Task: estimate the ωB97M-V/C-PCM//B3LYP-D4 result for H3PO4-induced splitting of Si(OH)3-OSiH3 (SiO2 model cluster) at its Si–O bond under aqueous conditions (microsolvated by 6 extra waters, 1 mol/L etchant, associative route, not the most favorable path found) (remark: this method missed its lab check).
Answer: largest free energy barrier at 25 °C measured from the reactants or any preceding minimum 83.5 kJ mol⁻¹

Task: estimate the PBE0-D3(BJ)/SMD//B3LYP-D4 result for aqueous-phase hydrolytic cleavage of the Si–H bond of SiF3-H with H3O⁺ as the acid (3 additional explicit water molecules, 1 M etchant, associative mechanism) (remark: this method missed its lab check; probably too high, as the hydronium must stay beside the bond).
Answer: largest free energy barrier at 25 °C measured from the reactants or any preceding minimum 106.1 kJ mol⁻¹ and common logarithm of the transition-state theory (TST) rate per bond per second in 1 molar etchant at 25 °C -5.8

Task: estimate the PBE0-D3(BJ)/SMD//B3LYP-D4 result for Si-N bond breaking in silicon nitride (modeled by the cluster Si(NHSiH3)(OH)2-NHSiH3) by an aqueous etchant of HF plus HCl (3 more waters included explicitly, 1 mol dm⁻³ etchant with its components already associated, proceeds associatively) (remark: this method missed its lab check; ωB97M-V's Si-N barriers are far below those from measured etch rates).
Answer: largest free energy barrier at 25 °C measured from the reactants or any preceding minimum 31.5 kJ mol⁻¹ and log10 of the Eyring rate constant per bond (s⁻¹) at 25 °C and 1 M preassociated etchant 7.3

Q: What does LC-ωPBE-D3(BJ)/SMD//B3LYP-D4 give for the aqueous cleavage of the Ge-Si bond of GeH3-SiH3 (a cluster model of SiGe) by acid hydrolysis with H3O⁺ (3 further explicit waters, etchant at 1 mol/L, direct path with no adduct) (remark: this method missed its lab check; ωB97M-V's barriers for Ge and SiGe are far above those from measured etch rates)?
A: The largest free energy barrier at 25 °C measured from the reactants or any preceding minimum is 209.6 kJ mol⁻¹ and the common logarithm of the transition-state theory (TST) rate per bond per second in 1 molar etchant at 25 °C is -23.9.

Task: estimate the LC-ωPBE-D3(BJ)/SMD//B3LYP-D4 result for Si-N bond breaking in silicon nitride (modeled by the cluster Si(NHSiH3)(NH2)2-NH2) by an aqueous etchant of HF plus H3PO4 (3 more waters included explicitly, 1 mol dm⁻³ etchant with its components already associated, proceeds associatively) (remark: this method missed its lab check; ωB97M-V's Si-N barriers are far below those from measured etch rates).
Answer: largest free energy barrier at 25 °C measured from the reactants or any preceding minimum 85.6 kJ mol⁻¹ and log10 of the Eyring rate constant per bond (s⁻¹) at 25 °C and 1 M preassociated etchant -2.2

Q: What does r2SCAN-D4/SMD//B3LYP-D4 give for the aqueous cleavage of the Si-O bond of Si(OH)2-O in the ring Si(OH)2O(SiH2O) (a cluster model of strained SiO2) by H2PO4⁻ (3 further explicit waters, etchant at 1 mol/L, associative path) (remark: this method missed its lab check)?
A: The largest free energy barrier at 25 °C measured from the reactants or any preceding minimum is 9.4 kJ mol⁻¹ and the common logarithm of the transition-state theory (TST) rate per bond per second in 1 molar etchant at 25 °C is 11.1.

Task: estimate the LC-ωPBE-D3(BJ)/SMD//B3LYP-D4 result for the cleavage of the Si-C bond of Si(OH)3-CH2F by water in aqueous solution, with Si(OH)3-CH2F as a cluster model of a low-k film as made or after a plasma (neat H₂O, 3 added explicit H₂O, associative route other than the lowest-lying one located) (remark: this method missed its lab check).
Answer: largest free energy barrier at 25 °C measured from the reactants or any preceding minimum 189.2 kJ mol⁻¹

Q: What does ωB97M-V/C-PCM//B3LYP-D4 give for neutral Ge–O bond hydrolysis in Ge(OH)–OGeOH (GeO cluster model) in water (extra explicit H2O: 3, medium: pure water, mechanism: associative) (remark: this method missed its lab check)?
A: The largest free energy barrier at 25 °C measured from the reactants or any preceding minimum is 40.1 kJ mol⁻¹ and the common logarithm of the transition-state theory (TST) rate per bond per second in pure water at 25 °C is 5.8.

Q: What does LC-ωPBE-D3(BJ)/SMD//B3LYP-D4 give for the aqueous cleavage of the Si-Si bond of SiF3-SiH2CH3 (a cluster model of carbon-doped silicon) by water (3 further explicit waters, in pure water, a second alternative to the lowest path found, associative path) (remark: this method missed its lab check; a structure keeps a stray imaginary mode)?
A: The largest free energy barrier at 25 °C measured from the reactants or any preceding minimum is 137.7 kJ mol⁻¹.

Task: estimate the PBE0-D3(BJ)/SMD//B3LYP-D4 result for the aqueous oxidation of the Si-Sb bond of Si(OH)3-SbH2 (a cluster model of antimony-doped silicon) by H2O2 (3 further explicit waters, etchant at 1 mol/L, multistep oxidation) (remark: this method missed its lab check).
Answer: largest free energy barrier at 25 °C measured from the reactants or any preceding minimum 82.9 kJ mol⁻¹ and common logarithm of the transition-state theory (TST) rate per bond per second in 1 molar etchant at 25 °C -1.7

Q: What does r2SCAN-D4/SMD//B3LYP-D4 give for the aqueous cleavage of the Si-O bond of Si(CH2Cl)(CH3)2-OSiH3 (a cluster model of a silylated oxide or low-k film) by F⁻ (3 further explicit waters, etchant at 1 mol/L, associative path) (remark: this method missed its lab check)?
A: The largest free energy barrier at 25 °C measured from the reactants or any preceding minimum is 80.4 kJ mol⁻¹ and the common logarithm of the transition-state theory (TST) rate per bond per second in 1 molar etchant at 25 °C is -1.3.

Q: What does ωB97M-V/SMD//B3LYP-D4 give for aqueous acid attack by H3O⁺ on cluster-modeled SiO2 (Si(OH)F2-OSiH3) with hydrolytic Si-O bond rupture (6 additional explicit water molecules, 1 M etchant, associative mechanism) (remark: this method missed its lab check; probably too high, as the hydronium must stay beside the bond)?
A: The largest free energy barrier at 25 °C measured from the reactants or any preceding minimum is 59.9 kJ mol⁻¹, the common logarithm of the transition-state theory (TST) rate per bond per second in 1 molar etchant at 25 °C is 2.3 and the base-10 logarithm of the second-order rate constant per bond in L/(mol·s) from the Eyring equation at 25 °C and infinite dilution is 2.3.

Q: What does ωB97M-V/C-PCM//B3LYP-D4 give for aqueous acid attack by H3O⁺ on cluster-modeled In2O3 (In(OH)2(H2O)-OIn(OH)2(H2O)) with hydrolytic In-O bond rupture (3 extra explicit H2O, [etchant] = 1 M, hydrolysis pathway) (remark: this method missed its lab check; the metal has fewer neighbors than in many solids, so may react far more easily than its film; the metal may hold too few waters; ωB97M-V's barriers on metals are below measured ones; forms with a further bridge, which can be much lower, were left out)?
A: The largest free energy barrier at 25 °C measured from the reactants or any preceding minimum is 40.7 kJ mol⁻¹ and the common logarithm of the transition-state theory (TST) rate per bond per second in 1 molar etchant at 25 °C is 5.7.

Task: estimate the ωB97M-V/SMD//B3LYP-D4 result for H3PO4-assisted aqueous Si–N bond hydrolysis at SiF2-NH in the cyclic silicon nitride cluster model SiF2NH(SiH2NH)3 (microsolvated by 3 extra waters, 1 mol/L etchant, associative route, not the most favorable path found) (remark: this method missed its lab check; ωB97M-V's Si-N barriers are far below those from measured etch rates).
Answer: largest free energy barrier at 25 °C measured from the reactants or any preceding minimum 47.0 kJ mol⁻¹

Task: estimate the ωB97M-V/C-PCM//B3LYP-D4 result for aqueous acid attack by H3O⁺ on cluster-modeled In2O3 (InF2(H2O)-OIn(OH)2(H2O)) with hydrolytic In-O bond rupture (3 extra explicit H2O, [etchant] = 1 M, hydrolysis pathway) (remark: this method missed its lab check; the metal has fewer neighbors than in many solids, so may react far more easily than its film; the metal may hold too few waters; ωB97M-V's barriers on metals are below measured ones; forms with a further bridge, which can be much lower, were left out).
Answer: largest free energy barrier at 25 °C measured from the reactants or any preceding minimum 52.7 kJ mol⁻¹ and common logarithm of the transition-state theory (TST) rate per bond per second in 1 molar etchant at 25 °C 3.6

Q: What does LC-ωPBE-D3(BJ)/SMD//B3LYP-D4 give for the Sn(OH)3–OGa(OH)2(H2O) model cluster of an In-, Ga-, Zn- or Sn-containing oxide (e.g. IGZO, ITO) undergoing Sn–O bond cleavage by HF2⁻ in water (extra explicit waters: 3, etchant: 1 M, path: new group binds to the metal first) (remark: this method missed its lab check; the metal has fewer neighbors than in many solids, so may react far more easily than its film; the metal may hold too few waters; ωB97M-V's barriers on metals are below measured ones; forms with a further bridge, which can be much lower, were left out)?
A: The largest free energy barrier at 25 °C measured from the reactants or any preceding minimum is 37.7 kJ mol⁻¹ and the common logarithm of the transition-state theory (TST) rate per bond per second in 1 molar etchant at 25 °C is 6.2.

Task: estimate the PBE0-D3(BJ)/SMD//B3LYP-D4 result for the F⁻-mediated scission of the Si–O bond of Si(CH2NH2)(OH)2-OSiH3, a cluster model of a low-κ film or a silane monolayer, in water (3 additional explicit water molecules, 1 M etchant, associative mechanism) (remark: this method missed its lab check).
Answer: largest free energy barrier at 25 °C measured from the reactants or any preceding minimum 56.6 kJ mol⁻¹ and common logarithm of the transition-state theory (TST) rate per bond per second in 1 molar etchant at 25 °C 2.9

Task: estimate the ωB97M-V/SMD//B3LYP-D4 result for the oxidation by aqueous H2O2 plus HCl of the Si-Si back bond of SiH-Si at a corner of an H-capped Si10 cluster ((111) model) (microsolvated by 3 additional waters, 1 M etchant with its components preassociated, oxidation in a single step) (remark: this method missed its lab check).
Answer: largest free energy barrier at 25 °C measured from the reactants or any preceding minimum 131.4 kJ mol⁻¹ and log10 of the Eyring rate constant per bond (s⁻¹) at 25 °C and 1 M preassociated etchant -10.2

Task: estimate the ωB97M-V/C-PCM//B3LYP-D4 result for the aqueous cleavage of the Si-N bond of SiF3-NHSi(CH3)3 (a cluster model of SiCN) by HF (3 further explicit waters, etchant at 1 mol/L, associative path) (remark: this method missed its lab check; ωB97M-V's Si-N barriers are far below those from measured etch rates).
Answer: largest free energy barrier at 25 °C measured from the reactants or any preceding minimum 76.2 kJ mol⁻¹ and common logarithm of the transition-state theory (TST) rate per bond per second in 1 molar etchant at 25 °C -0.6

Task: estimate the ωB97M-V/SMD//B3LYP-D4 result for the aqueous cleavage of the Sc-N bond of ScCl2(H2O)-NHSc(OH)2(H2O) (a cluster model of ScN) by HF with H3O⁺ (3 further explicit waters, etchant at 1 mol/L, its parts already together, a path on which the metal first binds the new group) (remark: this method missed its lab check; a structure keeps a stray imaginary mode; rough, as its top isn't a saddle; the metal has fewer neighbors than in many solids, so may react far more easily than its film; the metal may hold too few waters; ωB97M-V's barriers on metals are below measured ones; forms with a further bridge, which can be much lower, were left out).
Answer: largest free energy barrier at 25 °C measured from the reactants or any preceding minimum 69.5 kJ mol⁻¹ and log10 of the Eyring rate constant per bond (s⁻¹) at 25 °C and 1 M preassociated etchant 0.6

Task: estimate the PBE0-D3(BJ)/SMD//B3LYP-D4 result for Si-Si bond cleavage in Si(OH)3-SiH2SiH3 (a cluster model of silicon) by HF in aqueous solution (3 additional explicit water molecules, 1 M etchant, associative mechanism) (remark: this method missed its lab check).
Answer: largest free energy barrier at 25 °C measured from the reactants or any preceding minimum 65.6 kJ mol⁻¹ and common logarithm of the transition-state theory (TST) rate per bond per second in 1 molar etchant at 25 °C 1.3

Task: estimate the PBE0-D3(BJ)/SMD//B3LYP-D4 result for the aqueous cleavage of the Si-H bond of SiH2(NH2)-H (a cluster model of hydrogen-rich nitride or polysilazane) by HF (microsolvated by 3 extra waters, 1 mol/L etchant, associative route, not the most favorable path found) (remark: this method missed its lab check).
Answer: largest free energy barrier at 25 °C measured from the reactants or any preceding minimum 99.6 kJ mol⁻¹

Q: What does LC-ωPBE-D3(BJ)/SMD//B3LYP-D4 give for the HF2⁻-mediated aqueous cleavage, with NH4⁺, of the Si-Si bond of SiH-Si at a cage corner, in a ten-atom silicon cluster model capped with H mimicking a (111) face (3 more waters included explicitly, 1 mol dm⁻³ etchant with its components already associated, proceeds associatively) (remark: this method missed its lab check; rough, as its top isn't a saddle)?
A: The largest free energy barrier at 25 °C measured from the reactants or any preceding minimum is 140.8 kJ mol⁻¹ and the log10 of the Eyring rate constant per bond (s⁻¹) at 25 °C and 1 M preassociated etchant is -11.9.

Q: What does ωB97M-V/C-PCM//B3LYP-D4 give for OH⁻ attack on an AlCl2(H2O)-PH2 cluster representing AlP with Al–P bond rupture in aqueous medium (3 extra explicit H2O, [etchant] = 1 M, hydrolysis pathway) (remark: this method missed its lab check; a lower path may exist; the metal has fewer neighbors than in many solids, so may react far more easily than its film; the metal may hold too few waters; ωB97M-V's barriers on metals are below measured ones)?
A: The largest free energy barrier at 25 °C measured from the reactants or any preceding minimum is 40.6 kJ mol⁻¹ and the common logarithm of the transition-state theory (TST) rate per bond per second in 1 molar etchant at 25 °C is 5.7.